compound; space group; theory; elastic Debye temperature [K]
AlBInSb3; Cm, No. 8; PET-OMAD-S (machine-learned potential); 250.8
Rh2MgIn; P4/mmm; DFT-HSE06; 397.1
Ga3InP2Sb2; C2, No. 5; MACE-MPA-0 (machine-learned potential); 274.9
AgCuHgS4Si; I-4, No. 82; DFT-PBEsol; 254.3
NiTi2Zr; P4/mmm, No. 123; DFT-PBEsol; 393.2
Au3InO6Tl2; C2/m, No. 12; DFT-PBEsol; 203.7
AlAs2In2N; Cm, No. 8; PET-OMAD-S (machine-learned potential); 304.0
YSc4AlN6; P-3m1; DFT-r2SCAN; 819.8
Nb3VCN2; Immm; DFT-PBEsol; 659.0
Al3NP2; Imm2, No. 44; PET-OMAD-S (machine-learned potential); 585.4
SnPb; P4/mmm; DFT (LDA); 117.7
Al4As4BSb; Imm2, No. 44; PET-MAD-S 1.6+D3(BJ) (machine-learned potential); 381.5
CdGeLi2Se2Te2; Fmm2, No. 42; DFT-PBEsol; 176.0
YTaC2; R-3m; DFT-PBEsol; 579.9
HfO8Sn3; Pmmm, No. 47; DFT-PBEsol; 506.7
AuBrRb2; P4/mmm, No. 123; BEEF-vdW; 121.6
HfMo3; P4/mmm, No. 123; DFT-PBEsol; 350.6
Ga2Mg; P6/mmm, No. 191; DFT-PBEsol; 195.8
AlGa3SbAs3; Pm; PET-OMat-S (machine-learned potential); 303.7
LaSi2Sr; Cmcm, No. 63; DFT-PBEsol; 327.0
PbB2HfO6; R-3; DFT-PBEsol; 380.9
As2Ga4InP3; Imm2, No. 44; GFN1-xTB (tight binding); 320.5
Al2IrPt; Cmme, No. 67; DFT-PBEsol; 353.6
AlMoN2Ti2; Imm2, No. 44; DFT-HSE06; 565.7